* silver hafnium niobium oxide (AgHfNbO$_5$) (C2/c): GGA-PBEsol ⟨ε$_∞$⟩ 4.406, static refractive index n(0) averaged over directions 2.099
* weberite-type Y$_3$TaO$_7$ (C222$_1$): EV93 ⟨ε$_∞$⟩ 4.359, static refractive index n(0) averaged over directions 2.088
* Ga2STe2 (Cm): r²SCAN ⟨ε$_∞$⟩ 7.687, static refractive index n(0) averaged over directions 2.772
* mercury(II) tungstate (C2/c): r²SCAN ⟨ε$_∞$⟩ 4.710, static refractive index n(0) averaged over directions 2.170